## Pd3Ca (P63/mmc)
r²SCAN results
crystallographic density D_x: 8.62 g/cm^3
decomposition energy ΔE_d (compound minus competing phases): 89 meV per atom
cohesive energy (E_coh): 4.08 eV/atom
Fermi-level density of states: 0.85 per eV per atom

## TiNbNi2 (P-3m1)
r²SCAN results
magnetization M: 0.09 μ_B/atom

## GaAuZr (F-43m)
r²SCAN results
average volume per atom: 20.5 Å^3/atom

## palladium monocarbide (P-3)
r2SCAN+rVV10 results
remark: the magnetic order is undecided
maximum on-site magnetic moment: 0.47 μB
μ_0M_s: 0.21 T
unsigned degree of spin polarisation at E_F: 78 %
energy advantage of parallel spin alignment over the best alternative arrangement: 0.0 meV per magnetic atom

## Pa2ZnC2 (I4/mmm)
r²SCAN results
average volume per atom: 16.2 Å^3/atom

## Be2WC2 (P63/mmc)
r²SCAN results
ΔE_f: -0.22 eV/atom

## WLiSbO6 (Pbcn)
r²SCAN results
crystallographic density D_x: 6.64 g/cm^3
decomposition energy ΔE_d (compound minus competing phases): -5 meV per atom
cohesive energy (E_coh): 5.30 eV/atom

## Ru2FeB (P-6m2)
r²SCAN results
ΔE_f: 0.00 eV/atom